Calculated properties

Br1 Rb1 (Pm-3m) (+2% biaxial strain in the (001) plane) was studied in DFT (LDA), where its density equals 4.268 g/cm³, its mean distance to the nearest neighbour equals 3.471 Å, its shortest distance from Rb to its first shell of neighbours equals 3.471 Å, its longest distance from Rb to its first shell of neighbours equals 3.471 Å and its strain normal to the (001) plane equals -0.955 %. When unstrained Br1 Rb1 (face-centred cubic, Fm-3m) is measured, the density is 3.35 g/cm³.
Within DFT-PBE, C1 O6 Ti2 (C222) is found to have a density of 2.438 g/cm³, a mean distance to the nearest neighbour of 1.579 Å, a lattice constant a of 5.482 Å, a lattice constant b of 8.752 Å, a lattice constant c of 5.784 Å and a mean distance from the C site to its 4 nearest neighbours of 1.388 Å.
Within PBE+D3(BJ), In1 Te1 (C2/m) (at 1.5 GPa) is found to have a density of 7.041 g/cm³, a mean distance to the nearest neighbour of 2.892 Å and a shortest distance from In to another atom of 2.879 Å. When In1 Te1 (I4/mcm) at ambient pressure is measured, the density is 6.29 g/cm³ (298 K).
ordered CdSe0.25Te0.75 (P4/mmm) was studied in DFT-r2SCAN, where its density equals 6.995 g/cm³, its mean distance to the nearest neighbour equals 2.918 Å, its lattice constant a equals 4.243 Å, its lattice constant c equals 12.02 Å and its mean distance from the Cd site to its 6 nearest neighbours equals 3.002 Å.
Ge2Ga2Se5 (P-3m1) was studied in rev-vdW-DF2, where its density equals 5.638 g/cm³, its mean distance to the nearest neighbour equals 2.655 Å, its lattice constant a equals 3.839 Å, its lattice constant c equals 15.69 Å and its mean distance from the Se site to its first shell of neighbours equals 2.729 Å.
fcc Ir (Fm-3m) was studied in DFT-PBE, where its density equals 22.00 g/cm³, its mean distance to the nearest neighbour equals 2.738 Å, its lattice constant a equals 3.872 Å and its mean distance from the Ir site to its 12 nearest neighbours equals 2.738 Å. When it is measured, the density is 22.65 g/cm³ (native iridium) and a = 3.84 Å.
Hg2 K1 (Imma) (+2.4% uniaxial strain along [100]) was studied in DFT-PBE, where its density equals 7.028 g/cm³ and its mean transverse strain equals -0.845 %. Measurements on unstrained Hg2 K1 (α, Hg2 K1 type, orthorhombic, Imma) find a density of 7.95 g/cm³.
Within rev-vdW-DF2, ZnSn2O3 (P4/nmm) is found to have a density of 5.608 g/cm³, a mean distance to the nearest neighbour of 2.174 Å, a lattice constant a of 3.905 Å, a lattice constant c of 13.63 Å and a mean distance from the Zn site to its 4 nearest neighbours of 2.004 Å.